hydroxylated monoclinic HfO2(001), with 7.6 bridging OH per nm², band of the antisymmetric Hf-O stretch of O bonded to three Hf (mixed with the skeletal bend at Hf bonded to Cl and four O; Hf-O stretch of O bonded to two Hf; the 2nd highest in wavenumber of 3 such; one mode per cell) at the reacting site after the step O-H* + (O)2HfCl2* → (O)3HfCl* + HCl (earlier: HfCl4 binds at O-H and loses Cl as HCl, then the grafted group loses Cl as HCl to another O-H; one surface proton had also moved), 1.1 nm² cell by GGA-PBEsol (remark: the product may have lower forms) => average length of the stretching bonds 2.090 Å
β-Si3N4(0001) with surface densities of 6.0 nm⁻² for NH2 and 6.0 nm⁻² for NH, band of the Si-N stretch of NH2 bonded to Si (2 modes per cell) at the reacting site after the step N-H* + SiPh(OMe)3 → N-SiPh(OMe)2* + MeOH, 1.5 nm² supercell by GGA-PBEsol (remark: the product may have lower forms) => average length of the stretching bonds 1.732 Å
pristine Si(100) in the p(2×2) asymmetric-dimer structure, band of the Si-N stretch of N bonded to two C and Si (mixed with the N-C stretch of CH3 bonded to N; one mode per cell) at the reacting site after the step Hf(NEtMe)4 → Hf(NEtMe)3* + NEtMe*, 1.2 nm² supercell by GGA-PBEsol (remark: the product may have lower forms) => average length of the stretching bonds 1.750 Å
W(110) (clean), band of the antisymmetric C-H stretch of CH3 bonded to C (the higher in wavenumber of 2 such; 2 modes per cell) at the reacting site after the step Ru(dmbd)(CO)3 → Ru(dmbd)(CO)2* + CO* (dmbd = 2,3-dimethylbutadiene), 1.1 nm² supercell by rev-vdW-DF2 (remark: the product may have lower forms) => average length of the stretching bonds 1.099 Å
Cu(111) (clean), band of the C-H stretch of CH bonded to two C and Cu (4 modes per cell) at the reacting site after the step RuCp2 → Ru(C5H5)* + C5H5*, 0.9 nm² supercell by r²SCAN+rVV10 (remark: the product may have lower forms) => average length of the stretching bonds 1.084 Å, longitudinal Cartesian force constant between the bonded atoms 32.8 eV/Å²
hydroxylated (0001) surface of α-Al2O3 at a bridging OH coverage of 15.3 nm⁻², band of the Hf-O stretch of OH bonded to Hf (mixed with the symmetric Al-O stretch of OH bonded to two Al and Hf; one mode per cell) at the reacting site after the step O-HfCl3* + H2O → O-HfCl2(OH)* + HCl (earlier: HfCl4 binds at O-H and loses Cl as HCl), 1.4 nm² supercell by r²SCAN+rVV10 (remark: the product may have lower forms) => average length of the stretching bonds 1.972 Å, longitudinal Cartesian force constant between the bonded atoms 17.9 eV/Å²
bare Ir(111), band of the Mo-O stretch of O bonded to Ir and Mo (one mode per cell) at the reacting site after the step MoOCl4 → MoOCl3* + Cl*, 1.0 nm² cell by rev-vdW-DF2 (remark: the product may have lower forms) => average length of the stretching bonds 1.781 Å
a-InGaZnO4 terminated by OH at an areal density of 6.9 nm⁻², band of the symmetric Si-Cl stretch of Cl bonded to Si (mixed with the Si-Si stretch of Si bonded to three Cl and Si; the highest in wavenumber of 3 such; one mode per cell) at the reacting site after the step O-H* + Si2Cl6 → O-Si(SiCl3)Cl2* + HCl (SiCl3 = trichlorosilyl), 1.2 nm² supercell by r²SCAN+rVV10 (remark: one small patch, and a learned potential made the glass; the product may have lower forms) => average length of the stretching bonds 2.054 Å, longitudinal Cartesian force constant between the bonded atoms 14.1 eV/Å², proportion of the band due to the named motion 48 %
α-cristobalite SiO2(101) with a single-silanol density of 4.9 nm⁻², band of the symmetric Hf-O stretch of O bonded to two Hf (mixed with the symmetric Hf-O stretch of OH bonded to two Hf; one mode per cell) at the reacting site after the step Hf-O-H* + HfCl4 → Hf-O-HfCl3* + HCl (earlier: HfCl4 binds at O-H and loses Cl as HCl, then H2O replaces the grafted group's Cl with OH, releasing HCl (three times)), 1.6 nm² supercell by GGA-PBEsol (remark: the product may have lower forms) => average length of the stretching bonds 1.954 Å
Ru(0001) (clean), band of the symmetric Ru-Al stretch of Al bonded to two C and three Ru (mixed with the motion of the slab's own bonds; one mode per cell) at the reacting site after the step AlMe3 → AlMe2* + Me*, 1.0 nm² supercell by rev-vdW-DF2 (remark: the product may have lower forms) => average length of the stretching bonds 2.528 Å
fluorinated rutile GeO2(110), with 5.6 terminal F and 5.6 bridging F per nm², band of the symmetric Ge-F stretch of F bonded to two Ge (6 modes per cell), 1.1 nm² supercell by rev-vdW-DF2 => average length of the stretching bonds 1.939 Å
NH2/H-terminated GaN(10-10) (one NH2 on each surface Ga, one H on each surface N), band of the antisymmetric Si-C stretch of CH3 bonded to Si (mixed with the rock of CH3 bonded to Si; 2 modes per cell) at the reacting site after the step N-H* + SiMe3(NMe2) → N-SiMe3* + HNMe2, 1.0 nm² supercell by GGA-PBEsol (remark: another conformer than in r2SCAN+rVV10; the product may have lower forms) => average length of the stretching bonds 1.879 Å
(2×1)-reconstructed Ge(100) surface with each dimer capped by one OH and one H and all OH on the same side of the row, band of the C-C stretch of CH3 bonded to C (mixed with the N-C stretch of CH3 bonded to N; N-C stretch of CH2 bonded to C and N; the 2nd highest in wavenumber of 3 such; one mode per cell) at the reacting site after the step O-H* + Hf(NEtMe)4 → O-Hf(NEtMe)3* + HNEtMe, 1.3 nm² supercell by r²SCAN+rVV10 (remark: the product may have lower forms) => average length of the stretching bonds 1.525 Å, longitudinal Cartesian force constant between the bonded atoms 17.5 eV/Å², proportion of the band due to the named motion 31 %
AlN(10-10), with one OH on each top Al and one H on each top N, band of the symmetric N-C stretch of CH3 bonded to N (mixed with the rock of CH3 bonded to N; 3 modes per cell) at the reacting site after the step O-H* + Hf(NMe2)4 → O-Hf(NMe2)3* + HNMe2, 0.9 nm² cell by r²SCAN+rVV10 (remark: the product may have lower forms) => average length of the stretching bonds 1.448 Å
Mo(110) (clean), band of the antisymmetric C-H stretch of CH3 bonded to Si (2 modes per cell) at the reacting site after the step SiHMe3 → SiMe3* + H*, 1.1 nm² supercell by r²SCAN+rVV10 (remark: the product may have lower forms) => average length of the stretching bonds 1.093 Å, longitudinal Cartesian force constant between the bonded atoms 30.3 eV/Å²
Co(0001) (clean), band of the antisymmetric Hf-Cl stretch of Cl bonded to Hf (one mode per cell) at the reacting site after the step HfCl4 → HfCl3* + Cl*, 0.8 nm² supercell by rev-vdW-DF2 (remark: the product may have lower forms) => average length of the stretching bonds 2.369 Å
Al(111) (clean), band of the Al-Si stretch of Si bonded to Al and three C (mixed with the motion of the slab's own bonds; 2 modes per cell) at the reacting site before the step SiMe3* → SiMe2* + Me* (earlier: SiMe3(NMe2) dissociates at its bond to NMe2), 1.1 nm² supercell by rev-vdW-DF2 => average length of the stretching bonds 2.520 Å